DFT results

compound  symmetry  case  method  result
Ga₂FeRu₃  No. 123  Os on the Fe site (Os_Fe), 1 of 4 replaced  r²SCAN  average DOS within approximately ±0.4 eV of the Fermi level 0.744 states/eV per atom; spin polarisation near the Fermi level 2.59 %; total magnetic moment per cell 1.727 Bohr magnetons; highest spin moment of any atom 3.208 Bohr magnetons
rock salt InSe  -  -  SCAN  average DOS within approximately ±0.4 eV of the Fermi level 0.435 states/eV per atom
Mo₂Nb₂C₃  No. 12  Sc on the Nb site (Sc_Nb), 1 of 8 replaced  PBEsol  average DOS within approximately ±0.4 eV of the Fermi level 0.389 states/eV per atom
B2 AlCo  -  Zn on the Co site (Zn_Co), 1 of 16 replaced  MN15-L  average DOS within approximately ±0.4 eV of the Fermi level 0.466 states/eV per atom
IrMgLi₂  No. 215  -  HSE06  average DOS within approximately ±0.4 eV of the Fermi level 0.259 states/eV per atom
WTa₈  No. 139  neutral W-on-Ta antisite defect (W_Ta) (14-fold site), calculated in a cell of 27 atoms  PBEsol  average DOS within approximately ±0.4 eV of the Fermi level 1.144 states/eV per atom
SnCd₃Se₄  No. 123  -  HSE12  average DOS within approximately ±0.4 eV of the Fermi level 0.073 states/eV per atom
V₅Ta  No. 10  -  MVS  average DOS within approximately ±0.4 eV of the Fermi level 1.462 states/eV per atom